Computed values

compound	symmetry	method	remark	result	experiment
WCl4	P-1, #2	r2SCAN+U+rVV10 shifted to the HSE06 gap	-	static index of refraction (electronic only) 2.16; electronic part of the relative permittivity (ε_el) 4.65; index of refraction at 589 nm 2.34; long-wavelength Δn 0.379; optical birefringence at 589 nm 0.640; direct absorption edge (α = 1 μm⁻¹) 2.41 eV	-
CoRuRh6	P4/mmm, #123	r2SCAN meta-GGA	metallic, and in good metals electrons carry most of the heat	bulk/shear modulus ratio 1.69; v_l 6.37 km s⁻¹; transverse wave speed c_T 3.66 km s⁻¹; mean sound velocity v_m 4.07 km s⁻¹; Debye characteristic temperature 509 K; minimum lattice thermal conductivity 1.3 W/(m K)	-
VBO3	P2_1/m, #11	r2SCAN+U shifted to the HSE06 gap	-	static index of refraction (electronic only) 1.97; electronic part of the relative permittivity (ε_el) 3.88; index of refraction at 589 nm 2.04; long-wavelength Δn 0.167; optical birefringence at 589 nm 0.219; Abbe value 15	-
EuNi2V2O8	R-3, #148	r2SCAN+U shifted to the HSE06 gap	-	static index of refraction (electronic only) 2.29; electronic part of the relative permittivity (ε_el) 5.26; index of refraction at 589 nm 2.36; long-wavelength Δn 0.040; optical birefringence at 589 nm 0.242; direct absorption edge (α = 1 μm⁻¹) 1.76 eV	-
BaTb2O4	Pnma	r2SCAN meta-GGA	-	5p orbital population per Ba atom (occupied states) 5.9; centroid of the occupied Ba 5p PDOS (E_VBM = 0) -10.68 eV; 5d orbital population per Tb atom (occupied states) 1.3; centroid of the occupied Tb 5d PDOS (E_VBM = 0) -1.89 eV; 2p orbital population per O atom (occupied states) 5.0; centroid of the occupied O 2p PDOS (E_VBM = 0) -1.29 eV	-
La3IrAu	Cmcm, #63	r2SCAN meta-GGA	-	interband contribution to ε_2 at 0.5 eV 72; interband contribution to ε_2 at 0.75 eV 54; interband contribution to ε_2 at 1 eV 39; interband contribution to ε_2 at 1.25 eV 29; interband contribution to ε_2 at 1.5 eV 25; interband contribution to ε_2 at 2 eV 13	-
Rb2ZrIBr5	I4mm, #107	r2SCAN+rVV10	-	mean net atomic charge of Rb from Bader analysis 0.87 e; mean net atomic charge of Zr from Bader analysis 2.24 e; mean net atomic charge of I from Bader analysis -0.63 e; mean net atomic charge of Br from Bader analysis -0.67 e	-
LiBa2AlO4	P2_1/m, #11	HSE06 hybrid DFT	-	calculated smallest direct band-gap energy E_g,dir 5.31 eV; calculated band gap in the presence of spin-orbit coupling 5.20 eV	-
BaSr3Bi4O12	P1, #1	r2SCAN meta-GGA	-	m_e* 0.40 m₀	-
AuF3	P6122	r2SCAN+rVV10	-	ΔH_f -1.15 eV/atom	formation enthalpy -86.9 kcal/mol, or -0.942 eV/atom (single crystal, 298 K)
MgMn8Si10O30	P1, #1	r2SCAN+U	-	3d orbital population per Mn atom (occupied states) 5.1; centroid of the occupied Mn 3d PDOS (E_VBM = 0) -3.17 eV; 3p orbital population per Si atom (occupied states) 0.9; centroid of the occupied Si 3p PDOS (E_VBM = 0) -6.31 eV; 2p orbital population per O atom (occupied states) 5.2; centroid of the occupied O 2p PDOS (E_VBM = 0) -4.63 eV	-
Ni2RhZn6	P-3m1	r2SCAN meta-GGA	-	optical reflectivity R at 450 nm 47 %; optical reflectivity R at 550 nm 58 %; optical reflectivity R at 633 nm 57 %; optical reflectivity R at 650 nm 57 %	-